{"formula": "ScAlNb₂O₈", "sg": "C222", "case": "+1.2% biaxial strain in the (010) plane", "xc": "DFT-r2SCAN", "remark": "doubtful", "hole conductivity effective mass (directional harmonic mean) [mₑ]": 2.986}